Simulation summary

compound & symmetry & method & density of states within about 0.4 eV of the Fermi level [states/eV per atom] & spin polarisation near the Fermi level [%] & largest spin moment on one atom [μB] \\
\hline
TaMoCo6 & P4/mmm & PBE & 0.923 & -7.40 & 0.273 \\